Computed values

| Crystal | Symmetry | Case | Theory | Remark | Result | expt. |
|---|---|---|---|---|---|---|
| C10H8Br2F2Sb2Pt | P-1 | -1% biaxial strain in the (100) plane | HSE06+D3 | - | calculated Eg^dir 0.947 eV; strain energy per atom 0.328 meV per atom; mean in-plane stress σ∥ (positive = tensile) -0.116 GPa | - |
| rhombohedral S9TeVW4 | R3m | - | r²SCAN+D3(BJ) | - | ρ 7.216 g/cm3; mean nearest-neighbour (NN) spacing 2.419 angstrom; a-axis length 3.206 angstrom; unit-cell parameter c 93.28 angstrom; average distance from the V site to its 6 nearest neighbors 2.362 angstrom | - |
| rhombohedral F6KPd | R-3m | -1.2% uniaxial strain along [1-100] | vdW-DF3-opt1 | - | DOS near EF (about ±0.2 eV) 1.099 states/eV per atom | - |
| Mg3Pt3Al2 | Immm | - | MS1 | doubtful: it includes the strain energy of another functional's geometry | E_form -0.81 eV/atom | - |
| cubic GaLiNiRu | F-43m | - | HSE06 | - | DOS near EF (about ±0.2 eV) 0.479 states/eV per atom; Fermi velocity averaged over the Fermi surface 7.034 10⁵ m/s | - |
| monoclinic Cu2FePd8 | C2/m | +2% biaxial strain in the (001) plane | HISS | - | DOS near EF (about ±0.4 eV) 0.354 states/eV per atom; spin polarisation near the Fermi level -49.79 %; maximum local spin moment 3.659 Bohr magnetons | - |
| tetragonal AgCa2CuMnO2S2 | I-4m2 | - | PBEsol+SOC | - | net spin moment 0.43 μB per atom | - |
| orthorhombic Ag4CaMg2Sr | Pmm2 | -1.2% biaxial strain in the (010) plane | AM05 | - | DOS near EF (about ±0.2 eV) 0.470 states/eV per atom | - |
| triclinic C6H5IN2 | P-1 | - | r²SCAN+D3(BJ) | doubtful | CBM effective mass 3.82 m_e | - |
| CMn2 | P-3m1 | - | r2SCAN | - | mean atomic volume 10.4 A^3/atom | - |
| cubic Cu3V | Pm-3m | - | SOGGA | - | net spin moment 0.73 μB per atom | - |
| tetragonal GaPt2Sc | P4/mmm | - | HSE06 | doubtful: it includes the strain energy of another functional's geometry | E_form -1.12 eV/atom | - |
| cubic AgV3 | Pm-3m | - | AM05 | - | E_form 0.35 eV/atom | - |
| hexagonal Hg5Pt | P-62m | - | MACE-MPA-0 (machine-learned potential) | doubtful: it relaxed to a cell whose proportions differ from the given one's by over 8% | wavenumber of the lowest-lying optical phonon at the Brillouin zone centre (negative if imaginary) -29.97 cm^-1 | - |
| monoclinic Hg2Mg2S3Te | Cm | - | SevenNet-l3i5 (machine-learned potential) | - | wavenumber of the lowest-lying optical phonon at the Brillouin zone centre (negative if imaginary) 27.34 cm^-1 | - |
| monoclinic Ag2S3SnTeZn | Cm | Cm order with 50% unlike pairs | LDA | doubtful: it includes the strain energy of another functional's geometry | energy difference ΔE with respect to the Cm arrangement having 100% dissimilar-atom pairs 36.82 meV per atom | - |
| monoclinic AlCl6Co | C2/m | - | optB88-vdW | - | mean atomic volume 20.7 A^3/atom | - |
| NiAg3 | P63/mmc | - | HSEsol | - | DOS near EF (about ±0.2 eV) 0.290 states/eV per atom | - |
| paratellurite (tellurium dioxide) | - | - | HSE06+BSE | - | ground-state direct-exciton binding energy 0.552 eV; power reflection coefficient at 589 nm 17.27 %; n at 589 nm 2.422 | refractive index 2.26 (at 633 nm) |
| rhombohedral In4Ir3 | R-3m | - | PET-OMat-S (machine-learned potential) | - | E_form -0.11 eV/atom | - |
| AuAg | Pm-3m | - | r2SCAN | - | mean atomic volume 17.6 A^3/atom | - |
| 2H delafossite silver aluminate | - | -1.2% biaxial strain in the (11-20) plane | DD-r²SCANH | - | energy at which optical absorption first reaches 10 per micrometre 4.866 eV; power reflection coefficient at 589 nm 13.31 %; n at 589 nm 2.149; optical constant k at λ = 589 nm 0.000; n at 193 nm 2.513; optical constant k at λ = 193 nm 1.705 | - |
| Cs3RbS2 | P-4m2 | - | r2SCAN | - | mean atomic volume 43.8 A^3/atom | - |
| tetragonal CuIr4V4Zn3 | I4mm | - | SevenNet-0 (machine-learned potential) | - | elastic modulus C44 52.54 GPa; νH 0.400; polycrystalline longitudinal sound velocity 4.455 km/s; shear sound speed (polycrystalline) 1.822 km/s; Debye temperature from elastic constants 258.4 K | - |